Calculated properties

r2SCAN gives Th10Pt8Sn5 [Fmm2] (remark: the magnetic order is undecided) a site magnetic moment (max.) of 0.05 μ_B, a magnetisation μ_0M of 0.01 T, a magnitude of the spin polarization at the Fermi level of 1 % and an energy by which FM order is favored over the best competing order of 1 meV per magnetic atom.
r2SCAN predicts that tetragonal LuCoC [P42/mmc, No. 131] has a site magnetic moment (max.) of 1.31 μ_B, a magnetisation μ_0M of 0.00 T, a magnitude of the spin polarization at the Fermi level of 0.00 % and an energy by which FM order is favored over the best competing order of -55 meV per magnetic atom.